1. HfSnTe8Zr2, two-dimensional crystal: PBE (remark: doubtful) N(E) within ~0.2 eV of EF 0.313 states/eV per atom
2. Ru3Si2 (space group P-6m2), with the lattice vectors of Ru3Ge2: PBEsol N(E) within ~0.2 eV of EF 1.097 states/eV per atom